Computed values

compound	space group	system	functional	remark	result
cubic AlInYLa	F-43m	-	HSE06	-	minimum optical phonon frequency ω_min at the Γ point (imaginary modes negative) 126.8 cm-1
orthorhombic Hg2ZnCdSTe3	Amm2	-2.4% equibiaxial strain in (001)	rev-vdW-DF2	-	minimum optical phonon frequency ω_min at the Γ point (imaginary modes negative) -51.68 cm-1
rhombohedral Sc2ZnO	R3m	at the lattice parameters of MgSc2O	SevenNet-l3i5 (machine-learned potential)	-	minimum optical phonon frequency ω_min at the Γ point (imaginary modes negative) 82.80 cm-1
rhombohedral GaIrCaSi	R3m	-	PBEsol	-	minimum optical phonon frequency ω_min at the Γ point (imaginary modes negative) 129.2 cm-1; ρ_ab (phonon-limited, 300 K) 17.93 μΩ-cm; ρ_ph(300 K) along c 42.29 μΩ-cm; total EPC strength λ 0.556; electronic mean free path at T = 300 K 5.617 nm
orthorhombic perovskite InYO3	-	P = 4.5 GPa	PBEsol	-	minimum optical phonon frequency ω_min at the Γ point (imaginary modes negative) -30.12 cm-1; average high-frequency dielectric constant 4.631; polarization-averaged long-wavelength refractive index 2.152
rhombohedral SnSi3	R-3m	+1.5% equibiaxial strain in (0001)	r2SCAN	-	minimum optical phonon frequency ω_min at the Γ point (imaginary modes negative) 52.81 cm-1
tetragonal SnSe3	P4/mmm	-	PBEsol	doubtful	minimum optical phonon frequency ω_min at the Γ point (imaginary modes negative) 54.98 cm-1
hexagonal GaTe	P6_3/mmc	-	LDA	-	minimum optical phonon frequency ω_min at the Γ point (imaginary modes negative) 18.05 cm-1